First-principles data

* ullmannite (nickel antimony sulfide), (001)-oriented surface, thickness t = 11.7 Å: PBE (remark: doubtful: it includes the strain energy of another functional's geometry) specific surface energy 0.48 J m-2
* MgAl (space group R-3m): PBEsol N(E) within ~0.4 eV of EF 0.437 states/eV per atom
* lead titanate (PbTiO₃) (space group Amm2): r²SCAN+rVV10 calculated energy gap 2.25 eV
* Fe₃Co₂Ni (space group P3̄m1), Li_Ni defect, substituted fraction x = 1/6: PBE substitutional energy 0.35 eV
* L12 Ag₃In(111) surface, thickness t = 7.3 Å: PBE N(E) within ~0.2 eV of EF 0.452 states/eV per atom
* ordered GaAs₀.₂₅P₀.₂₅Sb₀.₅ (space group Pm), Se_P defect, substituted fraction x = 1/4: r2SCAN substitutional energy 0.42 eV
* IrWO5 (space group Amm2), neutral O vacancy (next to 2 W), 28-atom cell: r2SCAN N(E) within ~0.4 eV of EF 0.314 states/eV per atom
* β-silicon nitride(0001) surface, thickness t = 4.4 Å: HSE06@PBE calculated energy gap 2.61 eV; vs lab value: bulk Si3N4 (amorphous): band gap = 5.0 eV (298 K)
* TaWN₂(010) surface (space group Cm), thickness t = 7.6 Å: PBEsol calculated energy gap 0.00 eV
* rock-salt HfC (space group Fm-3m), (001) surface, 4.6 Å film: PBEsol specific surface energy 2.09 J m-2; vs lab value: HfC (phase not stated): mean surface energy = 1.825 J/m² (1773 K, multiphase equilibrium)
* CsPbBrCl₂ (space group P4/mmm): PBEsol (remark: doubtful: the cell and its end members may not have kept one structure) CsPbCl₃–CsPbBr₃ mixing energy (Pm3̄m endmembers as reference) 1.641 meV/atom
* BiSbSe₂Te, ultrathin sheet: SCAN electron affinity (EA) 4.92 eV